Simulation summary

According to Boltzmann equation in r2SCAN, with P's mass set to 74.9, AsPPd (Cc) (temperature: 300, mass of: P, mass: 74.9) has a share of the lattice thermal conductivity that is tunnelling between modes at 300 K by the Boltzmann equation in r2SCAN, with one element's mass changed of 0.00 %, a share of the heat-carrying phonons' scattering that is by four-phonon collisions at 300 K by the Boltzmann equation in r2SCAN, with one element's mass changed of 9.0 %, a free path beyond which half of the heat is carried at 300 K by the Boltzmann equation in r2SCAN, with one element's mass changed of 127.8 nm, a lattice thermal conductivity along a at 300 K by the Boltzmann equation in r2SCAN, with one element's mass changed of 19.14 W/(m K), a lattice thermal conductivity along b at 300 K by the Boltzmann equation in r2SCAN, with one element's mass changed of 29.38 W/(m K) and a lattice thermal conductivity along c at 300 K by the Boltzmann equation in r2SCAN, with one element's mass changed of 33.03 W/(m K).
At the Boltzmann equation in r2SCAN, with S's mass set to 30.1 level, zincblende SZn (temperature: 300, mass of: S, mass: 30.1) shows a share of the lattice thermal conductivity that is tunnelling between modes at 300 K by the Boltzmann equation in r2SCAN, with one element's mass changed of 1.02 %, a share of the heat-carrying phonons' scattering that is by four-phonon collisions at 300 K by the Boltzmann equation in r2SCAN, with one element's mass changed of 17.7 %, a free path beyond which half of the heat is carried at 300 K by the Boltzmann equation in r2SCAN, with one element's mass changed of 279.1 nm, a lattice thermal conductivity along a at 300 K by the Boltzmann equation in r2SCAN, with one element's mass changed of 35.66 W/(m K), a lattice thermal conductivity along b at 300 K by the Boltzmann equation in r2SCAN, with one element's mass changed of 35.66 W/(m K) and a lattice thermal conductivity along c at 300 K by the Boltzmann equation in r2SCAN, with one element's mass changed of 35.66 W/(m K).